Computed values

r2SCAN+rVV10 run on Cu13Cd4Sb4S20 (space group P3), without spin polarization finished: density = 4.88 g/cm³, cohesive energy = 3.59 eV/atom, states at Fermi level = 0.498 per eV per atom
r2SCAN+U run on Lu2TiO5 (space group Pnma) finished: density = 7.75 g/cm³
r2SCAN+rVV10 run on Pb3O2 (space group P21/m) finished: net moment = 0.0 μB/atom
r2SCAN run on CaMoO3 (space group Pnma) finished: strongest hopping in the frontier d bands = 0.412 eV, spread of the frontier d orbitals' levels = 0.18 eV, width W of the frontier d bands = 3.19 eV, dimensions in which the strong hoppings join the ions = 3
r2SCAN run on Mo3BN5 (space group P1) finished: volume = 11 Å³/atom
r2SCAN+U run on InTiO3 (space group P63/mmc) finished: theoretical band gap = 0.0 eV
r2SCAN+rVV10 run on TiMoSe2S2 (space group P3m1) finished: bulk modulus = 46 GPa
r2SCAN run on CsAg (space group I41md) finished: net moment = 0.0 μB/atom
r2SCAN run on ThMn2Si2 (space group I4/mmm) finished: energy of formation = -0.6 eV/atom
r2SCAN run on V4CP2 (space group P-62m) finished: theoretical band gap = 0.0 eV
r2SCAN run on K2ReCl2F4 (space group P42/mnm) (remark: the magnetic order is undecided) finished: net moment = 0.0 μB/atom
r2SCAN run on Zr3O2 (space group P6/mmm), without spin polarization finished: density = 6.86 g/cm³, cohesive energy = 6.83 eV/atom, states at Fermi level = 0.287 per eV per atom
r2SCAN run on TlAgS (space group Pnma) finished: volume = 24 Å³/atom
r2SCAN+rVV10 run on ZrNbFe4 (space group F-43m) finished: volume = 14 Å³/atom
r2SCAN run on Li2Sc3AsS4 (space group R-3m), (0001) facet finished: surface energy = 0.4 J/m2
r2SCAN run on FeB2 (space group P21/m) finished: density = 5.70 g/cm³, energy above competing phases = 85 meV/atom, cohesive energy = 5.77 eV/atom, states at Fermi level = 0.29 per eV per atom
r2SCAN run on ordered V3In0.5Ga0.5 (space group Pm-3) finished: volume = 15 Å³/atom
r2SCAN run on V5Fe4B2 (space group Cmmm) finished: shear modulus = 121 GPa, Young's modulus = 288 GPa
r2SCAN run on ordered In0.25Ga0.75N (space group Pmc21) finished: bulk modulus = 180 GPa
r2SCAN run on SrZr2NbN5 (space group Pnma) finished: theoretical least direct gap = 0.94 eV
r2SCAN+rVV10 run on PaSn (space group Immm) finished: energy of formation = -0.1 eV/atom
r2SCAN run on Fe5Si2S (space group I4/mmm) finished: density = 5.92 g/cm³, energy above competing phases = 107 meV/atom, cohesive energy = 4.66 eV/atom, states at Fermi level = 0.46 per eV per atom
r2SCAN run on Sr2La2O5 (space group P21/m) finished: density = 5.83 g/cm³, energy above competing phases = 38 meV/atom, cohesive energy = 6.18 eV/atom
r2SCAN run on RhPtZn2 (space group P4/mmm) (remark: the crystal is unstable) finished: energy to give off solid Zn = 0.98 eV per Zn atom